Relaxed structures from a DFT study of the reaction AlH3(N(CH3)3)* → AlH3* + N(CH3)3* on Al/Ir-terminated IrAl(110) precovered with 6.8 Cl per nm²

They can include metastable forms and reference structures, such as a clean host or a free molecule. Learned potentials proposed many of the starting structures, and made any amorphous part.

A slab (Al32Cl7Ir32), relaxed in rev-vdW-DF2 with the first 32 atoms held:
71
Lattice="10.4141 0 0 -3.4714 9.8185 0 0 0 27.5" pbc="T T F"
Ir 0.868 1.227 6
Al 3.471 1.227 6
Ir 6.075 1.227 6
Al 8.678 1.227 6
Al 0 3.682 6
Ir 2.603 3.682 6
Al 5.207 3.682 6
Ir 7.81 3.682 6
Ir -0.868 6.136 6
Al 1.736 6.136 6
Ir 4.339 6.136 6
Al 6.943 6.136 6
Al -1.736 8.591 6
Ir 0.868 8.591 6
Al 3.471 8.591 6
Ir 6.075 8.591 6
Al 0 0 8.126
Ir 2.603 0 8.126
Al 5.207 0 8.126
Ir 7.81 0 8.126
Ir -0.868 2.455 8.126
Al 1.736 2.455 8.126
Ir 4.339 2.455 8.126
Al 6.943 2.455 8.126
Al -1.736 4.909 8.126
Ir 0.868 4.909 8.126
Al 3.471 4.909 8.126
Ir 6.075 4.909 8.126
Ir -2.603 7.364 8.126
Al 0 7.364 8.126
Ir 2.603 7.364 8.126
Al 5.207 7.364 8.126
Ir 0.867 1.228 10.218
Al 3.466 1.242 10.235
Ir 6.07 1.228 10.226
Ir 2.607 3.689 10.212
Ir 7.828 3.67 10.211
Ir -0.87 6.142 10.227
Al 1.738 6.131 10.225
Ir 4.388 6.102 10.25
Al -1.751 8.591 10.235
Ir 0.861 8.596 10.231
Al 3.477 8.591 10.226
Ir 6.067 8.586 10.212
Al 8.681 1.215 10.251
Al 0.014 3.683 10.25
Al 5.225 3.667 10.258
Al 6.962 6.125 10.257
Ir 2.495 0.078 12.198
Ir 4.428 2.367 12.246
Ir 9.49 2.495 12.245
Ir -2.491 7.311 12.246
Ir 2.604 7.362 12.184
Ir 1.005 4.816 12.255
Ir 6.228 4.801 12.278
Ir 4.47 9.723 12.258
Al 3.511 4.871 12.457
Al 5.255 7.34 12.458
Al 0.048 7.352 12.536
Al 1.762 9.776 12.527
Al 6.961 2.378 12.608
Al -1.656 4.918 12.598
Al 1.765 2.438 12.802
Al -3.446 9.798 12.787
Cl 4.966 5.696 14.29
Cl 0.201 9.069 14.334
Cl 7.021 0.765 14.444
Cl -0.106 5.426 14.436
Cl -0.019 1.871 14.499
Cl 3.396 2.722 14.507
Cl 7.24 8.176 14.503
